DFT results

Within LAK on r2SCAN geometries, a Zn atom (neighbours O at 1.94, 2.01, 2.06, 2.10 and 2.22 Å; nearest metal Zn at 2.79 Å; 2.58 Å from the defect) at interstitial H (charge +1; as a hydroxyl; nearest metals Ga at 2.5 Å, Zn at 2.6 Å, Ga at 2.8 Å, Ga at 3.4 Å and Zn at 3.5 Å) in amorphous gallium-zinc oxide (5:1 Ga:Zn) (remark: such values missed their lab check; a learned potential made the glass; includes a lasting rearrangement of the glass) is found to have a quadrupole coupling C_Q of ⁶⁷Zn of 13.8 MHz and a field-gradient asymmetry η of 0.62.
Nitrogen at the oxygen position adjacent to a zinc antisite on the gallium site (N_{O}–Zn_{Ga}) in indium gallium zinc oxide (InGaZnO₄) in P2/m, #10 (Ga and Zn ordered in rows, charge +3, C1 symmetry, local vibrational mode: the highest of 3) was studied in r2SCAN meta-GGA, where its share of the mode's kinetic energy (on the defect's N) equals 0.62, its share of the mode's kinetic energy (on an O 1.36 Å from the defect's N, the higher in share of 2 such) equals 0.21 and its share of the mode's kinetic energy (on an O 1.36 Å from the defect's N, the lower in share of 2 such) equals 0.17.
Within scalar-relativistic PBE0, the nitrogen–yttrium neutral-atom pair in isolation (energy: CM frame, scattering: classical, potential: repulsive part, state: lowest found) (remark: not checked against measurements) is found to have a momentum-transfer cross section (at 100 eV) of 2.53 Å², a momentum-transfer cross section (at 300 eV) of 1.53 Å², a momentum-transfer cross section (at 1000 eV) of 0.723 Å² and a momentum-transfer cross section (at 3000 eV) of 0.317 Å².
Within r2SCAN meta-GGA, Sb-doped Ge (Fd-3m, 3.12 at.% substitutional Sb, 1.4×10²¹ cm⁻³) (periodically doped with neutral impurities, r2SCAN cell parameters from before doping, excluding SOC, CB edge read at the L point) (remark: the same calculation in HSE06 missed its lab check; the band edge that is followed isn't the host's outermost in this method) is found to have a computed change in the band gap (undoped host with as many electrons in jellium) of -0.012 eV.
the aqueous conversion of [Ag(NO3)(H2O)3] (distorted tetrahedral, singlet, ligand bound by 1 O) to [Ag(NO3)(H2O)2] (seesaw, singlet, ligand bound by 2 O) (balanced by liquid water; ligand, in any protonation state: nitrate) was studied in LC-ωPBE-D3(BJ)/SMD//B3LYP-D4 with no outer waters (remark: not checked against measurements), where its standard Gibbs energy change at 25 °C equals -12.0 kJ/mol.
the reaction cyclo[CH(O)CH2CH2CHCHCH]* → cyclo[CH(O)CH2CHCHCHCH]* + H* on Mo(110) was studied in optB88-vdW//rev-vdW-DF2 (remark: the same calculation in rev-vdW-DF2 missed its lab check), where its activation barrier from the adsorbed reactant equals 0.26 eV.
Boron at the silicon position adjacent to magnesium at the silicon position (B_{Si}–Mg_{Si}) in α-quartz silicon(IV) oxide (charge -2, spin 1/2, about C1 symmetry, nucleus: O with 1 B at 1.46 Å and 1 Si at 1.59 Å, 2.31 Å from the atom with the most spin) was studied in r2SCAN on HSE06 geometries (remark: in a test radical the isotropic part was over 25% off the all-electron value), where its isotropic ¹⁷O hyperfine coupling a equals -5.79 MHz and its axial ¹⁷O hyperfine coupling b (A∥ = a + 2b) equals -12.0 MHz.
Within r2SCAN meta-GGA, an O atom (bonded to 2 In and 2 Zn; 2.57 Å from the defect) at an O vacancy holding one H (charge -1; as H on metal; the missing O was bonded to 1 In and 3 Zn; nearest metals Zn at 1.8 Å, Zn at 2.1 Å, In at 2.2 Å, Zn at 2.4 Å and Zn at 3.3 Å) in amorphous indium-zinc oxide (1:1 In:Zn) (remark: such values missed their lab check; a learned potential made the glass; it may ionize in a larger cell; metals trap two of the electrons, and in HSE06 such forms are almost never as stable as charge +1) is found to have a quadrupole coupling C_Q of ¹⁷O of 1.64 MHz and a field-gradient asymmetry η of 0.66.